{"formula": "polar orthorhombic (Pca21) HfO2 with Be on 3.12% of the cation sites and compensating vacancies on 1.56% of the O sites", "case": "(111) film at -2% biaxial strain, one quasi-random Hf31BeO63 cell, single domain, axis 1 the long one and 3 along the polarization as counted from fluorite", "xc": "LDA", "remark": "not checked against measurements", "piezoelectric constant d33,f of a clamped film (along its normal) [pm/V]": -2.15}